DFT results

According to HSE06@PBE, the (100) surface plane of CdZnO2 (Pmn21) (6.8 Å slab) has a theoretical band gap of 2.4 eV.